Simulation summary

1. tetragonal Sr₂TeF₂ (I4/mmm, No. 139), (1 0 1) surface: r2SCAN (remark: perhaps lowered by a distortion) γ_surf 0.60 J/m^2
2. monoclinic IrGeAs (P2₁/c, No. 14): r2SCAN rigidity modulus 113 GPa, Young's modulus 276 GPa
3. tetragonal Os₂Be₂Al (P4/mbm, No. 127): r2SCAN ρ_calc 12.77 g/cm^3, formation energy ΔEcp relative to the most competing phases -19 meV/atom, cohesive energy (E_coh) 5.91 eV atom⁻¹, electronic density of states at the Fermi level N(EF) 0.10 per eV per atom
4. trigonal TiNb₂O₆ (P321, No. 150): PBEsol+U, of the electrons alone, at long wavelengths birefringence 0.103, refractive index 2.665